Simulation summary

gaseous Co(OH)2, name: dihydroxocobalt
functional: G0W0@ωB97X-D3(BJ)//ωB97X-D3(BJ)
remark: not checked against measurements
BE of occupied level 1 (levels counted from the highest, degeneracies grouped): 9.8 eV
BE of occupied level 2 (levels counted from the highest, degeneracies grouped): 10.7 eV
BE of occupied level 3 (levels counted from the highest, degeneracies grouped): 11.0 eV
BE of occupied level 4 (levels counted from the highest, degeneracies grouped): 11.2 eV
BE of occupied level 5 (levels counted from the highest, degeneracies grouped): 11.5 eV
BE of occupied level 6 (levels counted from the highest, degeneracies grouped): 11.6 eV

gaseous La(NH2)(OEt)2, name: amidodiethoxolanthanum
functional: G0W0@ωB97X-D3(BJ)//ωB97X-D3(BJ)
remark: not checked against measurements
BE of occupied level 1 (levels counted from the highest, degeneracies grouped): 8.5 eV
BE of occupied level 2 (levels counted from the highest, degeneracies grouped): 9.4 eV
BE of occupied level 3 (levels counted from the highest, degeneracies grouped): 9.6 eV
BE of occupied level 4 (levels counted from the highest, degeneracies grouped): 11.2 eV
BE of occupied level 5 (levels counted from the highest, degeneracies grouped): 12.7 eV
BE of occupied level 6 (levels counted from the highest, degeneracies grouped): 12.9 eV

gaseous InH(NMe2)2, name: bis(dimethylamido)hydridoindium
functional: G0W0@ωB97X-D3(BJ)//ωB97X-D3(BJ)
BE of occupied level 1 (levels counted from the highest, degeneracies grouped): 7.7 eV

gaseous SnF4, name: tin tetrafluoride
functional: G0W0@ωB97X-D3(BJ)//ωB97X-D3(BJ)
BE of occupied level 1 (levels counted from the highest, degeneracies grouped): 16.0 eV

gaseous InH2(NH2), name: amidodihydridoindium
functional: G0W0@ωB97X-D3(BJ)//ωB97X-D3(BJ)
BE of occupied level 1 (levels counted from the highest, degeneracies grouped): 9.3 eV

gaseous ReOF, name: fluorooxorhenium
functional: G0W0@ωB97X-D3(BJ)//ωB97X-D3(BJ)
remark: not checked against measurements
BE of occupied level 1 (levels counted from the highest, degeneracies grouped): 8.6 eV
BE of occupied level 2 (levels counted from the highest, degeneracies grouped): 9.6 eV
BE of occupied level 3 (levels counted from the highest, degeneracies grouped): 10.6 eV
BE of occupied level 4 (levels counted from the highest, degeneracies grouped): 13.8 eV
BE of occupied level 5 (levels counted from the highest, degeneracies grouped): 14.1 eV
BE of occupied level 6 (levels counted from the highest, degeneracies grouped): 14.1 eV

gaseous LaH(NMe2)2, name: bis(dimethylamido)hydridolanthanum
functional: G0W0@ωB97X-D3(BJ)//ωB97X-D3(BJ)
remark: not checked against measurements
BE of occupied level 1 (levels counted from the highest, degeneracies grouped): 7.7 eV
BE of occupied level 2 (levels counted from the highest, degeneracies grouped): 8.1 eV
BE of occupied level 3 (levels counted from the highest, degeneracies grouped): 8.2 eV
BE of occupied level 4 (levels counted from the highest, degeneracies grouped): 10.1 eV
BE of occupied level 5 (levels counted from the highest, degeneracies grouped): 12.8 eV
BE of occupied level 6 (levels counted from the highest, degeneracies grouped): 13.6 eV

gaseous AsOF, name: fluorooxoarsenic
functional: G0W0@ωB97X-D3(BJ)//ωB97X-D3(BJ)
BE of occupied level 1 (levels counted from the highest, degeneracies grouped): 11.8 eV
BE of occupied level 2 (levels counted from the highest, degeneracies grouped): 12.8 eV
BE of occupied level 3 (levels counted from the highest, degeneracies grouped): 15.8 eV
BE of occupied level 4 (levels counted from the highest, degeneracies grouped): 15.9 eV
BE of occupied level 5 (levels counted from the highest, degeneracies grouped): 20.0 eV

gaseous COS, name: carbonyl sulfide
functional: G0W0@ωB97X-D3(BJ)//ωB97X-D3(BJ)
BE of occupied level 1 (levels counted from the highest, degeneracies grouped): 11.3 eV
BE of occupied level 2 (levels counted from the highest, degeneracies grouped): 16.2 eV
BE of occupied level 3 (levels counted from the highest, degeneracies grouped): 16.4 eV
BE of occupied level 4 (levels counted from the highest, degeneracies grouped): 18.6 eV

gaseous Hf(vinyl)4, name: tetravinylhafnium
functional: G0W0@ωB97X-D3(BJ)//ωB97X-D3(BJ)
remark: not checked against measurements
BE of occupied level 1 (levels counted from the highest, degeneracies grouped): 9.6 eV
BE of occupied level 2 (levels counted from the highest, degeneracies grouped): 9.9 eV
BE of occupied level 3 (levels counted from the highest, degeneracies grouped): 10.4 eV
BE of occupied level 4 (levels counted from the highest, degeneracies grouped): 10.7 eV
BE of occupied level 5 (levels counted from the highest, degeneracies grouped): 13.6 eV
BE of occupied level 6 (levels counted from the highest, degeneracies grouped): 13.9 eV

gaseous Mg(OH)(OMe), name: hydroxo(methoxo)magnesium
functional: G0W0@ωB97X-D3(BJ)//ωB97X-D3(BJ)
BE of occupied level 1 (levels counted from the highest, degeneracies grouped): 10.0 eV

gaseous RuF2Cl, name: chlorodifluororuthenium
functional: G0W0@ωB97X-D3(BJ)//ωB97X-D3(BJ)
remark: not checked against measurements
BE of occupied level 1 (levels counted from the highest, degeneracies grouped): 10.4 eV
BE of occupied level 2 (levels counted from the highest, degeneracies grouped): 11.0 eV
BE of occupied level 3 (levels counted from the highest, degeneracies grouped): 11.1 eV
BE of occupied level 4 (levels counted from the highest, degeneracies grouped): 11.8 eV
BE of occupied level 5 (levels counted from the highest, degeneracies grouped): 12.0 eV
BE of occupied level 6 (levels counted from the highest, degeneracies grouped): 12.1 eV